At the r2SCAN level, Ti₄Ga₂CO (P3̄m1) shows a maximum ρλ over the transport axes of 76.4 ×10⁻¹⁶ Ω m². According to r2SCAN, ZrNi₅P₂ (Immm) has a maximum ρλ over the transport axes of 14.3 ×10⁻¹⁶ Ω m². At the r2SCAN level, Zr₅Si₃B (P6₃/mcm) shows a maximum ρλ over the transport axes of 30.7 ×10⁻¹⁶ Ω m². According to r2SCAN, LaTi₂Zn₉ (R3̄m) has a maximum ρλ over the transport axes of 44.0 ×10⁻¹⁶ Ω m². According to r2SCAN, Y₃Ni₄Zn₄ (Immm) has a maximum ρλ over the transport axes of 26.4 ×10⁻¹⁶ Ω m². According to r2SCAN, NiRh₄Al₃ (P4/mmm) has a maximum ρλ over the transport axes of 34.5 ×10⁻¹⁶ Ω m² and a transport spin polarisation of 45 %. At the r2SCAN level, ordered LaMg₀.₅Zn₁.₅Au₂ (P4̄m2) shows a maximum ρλ over the transport axes of 20.2 ×10⁻¹⁶ Ω m². At the r2SCAN level, MgIrAl (P-62m) shows a maximum ρλ over the transport axes of 18.1 ×10⁻¹⁶ Ω m². At the r2SCAN level, Sc₄IrCu₃ (P4/mmm) shows a maximum ρλ over the transport axes of 11.9 ×10⁻¹⁶ Ω m². At the r2SCAN level, SrRuSi (P4/nmm) shows a maximum ρλ over the transport axes of 244 ×10⁻¹⁶ Ω m². At the r2SCAN level, Nb2IrSi2 (C2/m) shows a maximum ρλ over the transport axes of 33.5 ×10⁻¹⁶ Ω m². At the r2SCAN level, Ti4BBi2 (I4/m) shows a maximum ρλ over the transport axes of 50.7 ×10⁻¹⁶ Ω m². At the r2SCAN level, YPt2GaGe (P4/nmm) shows a maximum ρλ over the transport axes of 25.8 ×10⁻¹⁶ Ω m². At the r2SCAN level, LaFe₂In (Pmma) shows a maximum ρλ over the transport axes of 22.6 ×10⁻¹⁶ Ω m² and a transport spin polarisation of 53 %. According to r2SCAN, Au₃Zn₂Sn₂ (C2/m) has a maximum ρλ over the transport axes of 15.8 ×10⁻¹⁶ Ω m². At the r2SCAN level, Pt3ZnSi5 (C2/c) shows a maximum ρλ over the transport axes of 18.9 ×10⁻¹⁶ Ω m². At the r2SCAN level, ordered Zr₀.₅Ti₀.₅Sb₀.₅P₀.₅ (P6̄m2) shows a maximum ρλ over the transport axes of 52.8 ×10⁻¹⁶ Ω m². According to r2SCAN, LaRuAl₄ (Pmma) has a maximum ρλ over the transport axes of 24.4 ×10⁻¹⁶ Ω m². According to r2SCAN, Ca3HfRh4 (P4/mmm) has a maximum ρλ over the transport axes of 15.6 ×10⁻¹⁶ Ω m². According to r2SCAN, Ti₅RuIr₄ (P4/mmm) has a maximum ρλ over the transport axes of 15.9 ×10⁻¹⁶ Ω m². At the r2SCAN level, Mg₂RuZn₆ (C2/m) shows a maximum ρλ over the transport axes of 28.7 ×10⁻¹⁶ Ω m². According to r2SCAN, LaMg2In2 (I4/mmm) has a maximum ρλ over the transport axes of 38.4 ×10⁻¹⁶ Ω m². According to r2SCAN, Y₃MgNi₂ (P4/mmm) has a maximum ρλ over the transport axes of 13.7 ×10⁻¹⁶ Ω m². According to r2SCAN, YZr2Rh2 (I4/mmm) has a maximum ρλ over the transport axes of 18.5 ×10⁻¹⁶ Ω m².